Computed values

compound & case & functional & remark & result \\
\hline
α-quartz silicon(IV) oxide & As-for-O substitution, lowest formation energy configuration for each q & HSE06 hybrid DFT & the supercell may bias an open shell's anisotropy; not checked against measurements & formation energy change ΔE$_{form}$ of the defect in charge state 0 for a -1.5% hydrostatic change in cell volume 95 meV; formation energy change ΔE$_{form}$ of the defect in charge state 0 for a +1.5% hydrostatic change in cell volume -87 meV; formation enthalpy change of the defect in charge state 0 with -2% equibiaxial strain in the (001) plane 256 meV; formation enthalpy change of the defect in charge state 0 with +2% equibiaxial strain in the (001) plane -209 meV; strain-induced shift in formation energy for the lowest-energy defect orientation, uniaxial stress along [100], -1% strain, q = 0 36 meV; strain-induced shift in formation energy for the lowest-energy defect orientation, uniaxial stress along [100], +1% strain, q = 0 -98 meV \\
wurtzite indium mononitride & H interstitial, q = +1 & HSE06 hybrid DFT & from a small supercell, whose images affect the defect strongly & nearest-neighbor H–N distance 1.03 Å; distance between H and its 3 nearest In neighbours 2.27 Å; interatomic distance r(H–N) to the 2nd through 3rd closest N atoms 2.63 Å \\